DFT results

[r2SCAN-L] cubic MgYScAl [F-43m]: density of states within about 0.4 eV of the Fermi level = 0.647 states/eV per atom
[HLE17] monoclinic Mo2TaNbAs6 [Cm]: density of states within about 0.4 eV of the Fermi level = 0.513 states/eV per atom
[r²SCAN] Ca3Mg2Ag [P4/mmm], neutral Mg-on-Ag antisite, 24-atom cell: density of states within about 0.4 eV of the Fermi level = 0.750 states/eV per atom
[r2SCAN+D3(BJ)] Y12In3Al [P4/mmm], neutral Y vacancy (site 1 of 5), 32-atom cell: density of states within about 0.4 eV of the Fermi level = 1.129 states/eV per atom
[LDA] trigonal Ta2MoCo9 [P-3m1]: density of states within about 0.4 eV of the Fermi level = 1.025 states/eV per atom
[optPBE-vdW] tetragonal Mg3AuZn2 [P4/mmm], substitutional Al impurity at the Zn site, site fraction 1/8: density of states within about 0.4 eV of the Fermi level = 0.312 states/eV per atom
[GGA-PBEsol] monoclinic Sc3ZrO6 [P21/m], substitutional As impurity at the O site (site 2 of 6), site fraction 1/24: density of states within about 0.4 eV of the Fermi level = 0.093 states/eV per atom
[MGGAC] orthorhombic MgPd2 [Pnma]: density of states within about 0.4 eV of the Fermi level = 0.298 states/eV per atom